Calculated properties

Sc4PtAu3 (Pmm2) by DFT (r2SCAN) -> reflectance dip wavelength 400 nm, R at the reflectance dip 37 %
Mg2FeSbO6 (P21/m) by r²SCAN+U -> nearest-neighbour Sb–O distance 1.95 Å, nearest-neighbour Mg–O distance 2.00 Å, nearest-neighbour Fe–O distance 2.02 Å